First-principles data

ordered Hf0.75Ti0.25O2 (space group P-4m2, No. 115) (on the lattice of Hf3ZrO8) was studied in DFT-r2SCAN, where its mean nearest-neighbour distance equals 2.026 Å and its mean Ti-site bond distance (CN = 4) equals 1.994 Å.

HfPtS3Te (space group P3m1, No. 156) (on the lattice of HfSnS3Te) was studied in r²SCAN+rVV10, where its mean nearest-neighbour distance equals 2.544 Å and its mean Pt-site bond distance (CN = 3) equals 2.480 Å.

Within DFT-r2SCAN, Ni9BiSb2O3 (space group P-3m1, No. 164) (+1.2% shear strain between [0001] and [1-100]) is found to have a mean nearest-neighbour distance of 2.139 Å, a minimum distance from Sb to its nearest neighbors of 2.749 Å and a longest Sb bond length in the first coordination shell of 2.821 Å.

Within DFT-r2SCAN, Hg4Zn4SeSTe6 (space group P1) (+3.6% biaxial strain in the (001) plane, other dimensions held) is found to have a mean nearest-neighbour distance of 2.644 Å, a minimum distance from Se to its nearest neighbors of 2.530 Å and a longest Se bond length in the first coordination shell of 2.772 Å.

Li2SiSeO6 (space group R3, No. 146) (on the lattice of Li2SiTeO6) was studied in DFT-HSE06, where its mean nearest-neighbour distance equals 1.854 Å and its mean Se-site bond distance (CN = 6) equals 1.817 Å.

Fe2Pt2Ni3 (space group Cmmm) (+1% uniaxial strain along [100], other dimensions held) was studied in DFT-PBEsol, where its mean nearest-neighbour distance equals 2.434 Å, its minimum distance from Pt to its nearest neighbors equals 2.528 Å and its longest Pt bond length in the first coordination shell equals 2.766 Å.

Within DFT-r2SCAN, WTa (space group Cmme, No. 67) (on the lattice of WMo) is found to have a mean nearest-neighbour distance of 2.701 Å and a mean Ta-site bond distance (CN = 8) of 2.758 Å.

Nb5Sb (space group Cmmm, No. 65) (on the lattice of Nb5Bi) was studied in DFT-r2SCAN, where its mean nearest-neighbour distance equals 2.882 Å and its mean Sb-site bond distance (CN = 14) equals 3.113 Å.

Within rev-vdW-DF2, P3AsS6 (space group P2_1/m, No. 11) (on the lattice of Sb3AsS6) is found to have a mean nearest-neighbour distance of 2.219 Å and an average distance from the P site to its first coordination shell of 2.541 Å.

ordered Nb0.5Ta0.5 (space group Cmmm, No. 65) (on the lattice of NbMo) was studied in DFT-r2SCAN, where its mean nearest-neighbour distance equals 2.766 Å and its mean Ta-site bond distance (CN = 8) equals 2.787 Å.

Ac2SiI2 (space group P-3m1, No. 164) (on the lattice of Ac2SiBr2) was studied in rev-vdW-DF2, where its mean nearest-neighbour distance equals 3.195 Å and its mean I-site bond distance (CN = 3) equals 3.301 Å.

Within DFT-r2SCAN, ordered In0.8Al0.2P0.6Sb0.4 (space group Imm2, No. 44) (on the lattice of In4AlAs3Sb2) is found to have a mean nearest-neighbour distance of 2.657 Å and a mean P-site bond distance (CN = 4) of 2.619 Å.

In3Ga2Sb5 (space group I-4m2) (+3% shear strain between [110] and [001]) was studied in DFT-r2SCAN, where its mean nearest-neighbour distance equals 2.733 Å, its minimum distance from In to its nearest neighbors equals 2.805 Å and its longest In bond length in the first coordination shell equals 2.830 Å.

Within DFT-r2SCAN, Sr2LaRuO6 (space group P4/mmm) (on the lattice of Sr2ScRuO6) is found to have a mean nearest-neighbour distance of 2.088 Å and a mean La-site bond distance (CN = 6) of 2.052 Å.

SrCuCrS3 (space group P2_1/m, No. 11) (spins up-up-down-down) was studied in DFT-PBEsol, where its mean nearest-neighbour distance equals 2.419 Å.

Within DFT-r2SCAN, Au3AsSe3 (space group R3c, No. 161) (on the lattice of Ag3AsSe3) is found to have a mean nearest-neighbour distance of 2.437 Å and a mean Au-site bond distance (CN = 3) of 2.765 Å.

Rh2CoPb (space group I4/mmm, No. 139) (+1.5% shear strain between [001] and [100]) was studied in DFT-PBEsol, where its mean nearest-neighbour distance equals 2.701 Å, its minimum distance from Pb to its nearest neighbors equals 2.708 Å and its longest Pb bond length in the first coordination shell equals 2.856 Å.

Within DFT-r2SCAN, Ti5Rh (space group C2/m, No. 12) (+2.25% shear strain between [001] and [010]) is found to have a mean nearest-neighbour distance of 2.654 Å, a minimum distance from Rh to its nearest neighbors of 2.586 Å and a longest Rh bond length in the first coordination shell of 3.338 Å.

In3Ga2AlP6 (space group Pm, No. 6) (+2.25% shear strain between [010] and [100]) was studied in DFT-r2SCAN, where its mean nearest-neighbour distance equals 2.405 Å, its minimum distance from Al to its nearest neighbors equals 2.350 Å and its longest Al bond length in the first coordination shell equals 2.414 Å.

Within DFT-PBEsol, barium tin oxide (space group P4/mmm, No. 123) (on the lattice of BaTiO3) is found to have a mean nearest-neighbour distance of 2.151 Å and a mean Sn-site bond distance (CN = 6) of 1.993 Å.

Within DFT-PBEsol, Sb2GaPAs2 (space group Imm2) (on the lattice of In2GaPAs2) is found to have a mean nearest-neighbour distance of 2.498 Å and a mean Sb-site bond distance (CN = 4) of 2.717 Å.

Within DFT-r2SCAN, TiC (space group P-6m2) (on the lattice of MoC) is found to have a mean nearest-neighbour distance of 2.196 Å and a mean Ti-site bond distance (CN = 6) of 2.196 Å.

Within DFT-PBEsol, TaZr2C (space group Cmmm) (on the lattice of TaTi2C) is found to have a mean nearest-neighbour distance of 2.156 Å and a mean Zr-site bond distance (CN = 2) of 2.137 Å.

Hf4CN3 (space group C2/c, No. 15) (+4.5% shear strain between [010] and [100]) was studied in DFT-r2SCAN, where its mean nearest-neighbour distance equals 2.235 Å, its minimum distance from N to its nearest neighbors equals 2.238 Å and its longest N bond length in the first coordination shell equals 2.337 Å.